Computed values

With r2SCAN on r2SCAN+rVV10 geometries, we obtain for a surface Ir atom (bonded to O and 9 Ir, and to O of the adsorbate; 1.2 Å below the adsorbate-free surface's top heavy atom; one of 3 alike) beside reacted N2O (split into N2 (on Ir) and O (on Ir)) on Ir(111) with one fcc-bound O atom per four top-layer Ir atoms (2×2 periodicity) (adsorbed at a surface density of 0.98 × 10¹⁴ per cm²) (remark: other products may be lower) a Bader charge of Ir (ground state) of 0.44 e, a Bader charge of Ir (with the core hole, counting its charge) of 0.26 e and a range of the initial-state Ir 4f7/2 shifts over the like atoms (highest less lowest) of 0.07 eV. Calculations on an Ir atom inserted into amorphous HfO2 (0 charge state, average over supercells) with DFT-r2SCAN (remark: a learned potential made the glass) yield a Bader charge of Ir (at the start of migration) of 0.03 e, a net spin moment (at the start of migration) of 1 μB, a distance from Ir to its nearest atom (at the start of migration) of 2.02 Å and a strain energy of the glass (at the start of migration) of 1.18 eV. With r2SCAN+rVV10, we obtain for a single Ir atom on free-standing graphene with a four-atom hole made by removing one C and the three atoms bonded to it, whose 6 rim atoms each carry one H (relaxed adsorption geometry) a Bader charge of Ir of 0.22 e, a Hirshfeld moment of Ir of 0.81 μB, a net spin moment of 1 μB and a shortest Ir-C distance of 2.01 Å. Calculations on one Ir atom on unsupported 1H-MoS2 monolayer at 6% biaxial tensile strain with a closest pair of S vacancies split between the two faces (relaxed adsorption geometry) with r2SCAN+rVV10 yield a Bader charge of Ir of -0.72 e, a Hirshfeld moment of Ir of 0.06 μB, a net spin moment of 1 μB and a shortest Ir-Mo distance of 2.38 Å. Calculations on the Ir_{i} defect in monoclinic HfO2 (P2_1/c) (charge +3, atom: Ir with 6 O at 2.03 to 2.17 Å and 2 Hf at 2.60 Å, part of the defect) with DFT-r2SCAN yield a Bader charge of Ir (ground state) of 1.15 e.